DFT results

Task: estimate the HSE06 result for Ag3Mg2F7 (I4/mmm).
Answer: computed electronic band gap 3.60 eV

Q: What does HSE06 give for monoclinic Li₅PaSe₅ (C2/m)?
A: The computed electronic band gap is 2.44 eV.

Q: What does r2SCAN give for cubic vanadium (Pm3̄n)?
A: The computed electronic band gap is 0.00 eV.
Experiment gives V (Im-3m) a band gap of 0 eV (a metal, no gap).

Q: What does HSE06 give for triclinic C₁₈H₁₄N₄O₂S (P1̄)?
A: The computed electronic band gap is 2.27 eV.

Task: estimate the HSE06 result for clinopyroxene zinc metasilicate (C2/c).
Answer: computed electronic band gap 5.55 eV

Task: estimate the r²SCAN+rVV10 result for monoclinic Tl₂BiPuSe₄ (P2/m).
Answer: computed electronic band gap 0.77 eV

Task: estimate the HSE06 result for CaMg6NiO8 (P4/mmm).
Answer: computed electronic band gap 5.05 eV

Task: estimate the r²SCAN+rVV10 result for tetragonal AmTe₂O₅Br (I4/mmm).
Answer: computed electronic band gap 0.45 eV

Task: estimate the r2SCAN result for SrYNi2P2 (P63/mmc).
Answer: computed electronic band gap 0.00 eV

Q: What does HSE06 give for Ca3NF3 (Pm-3m)?
A: The computed electronic band gap is 3.37 eV.

Q: What does HSE06 give for orthorhombic Pd₃Pt₄ (Immm)?
A: The computed electronic band gap is 0.00 eV.

Task: estimate the HSE06 result for orthorhombic TlSr₂NdCu₂O₇ (Pmm2) (remark: 4f levels left out).
Answer: computed electronic band gap 2.31 eV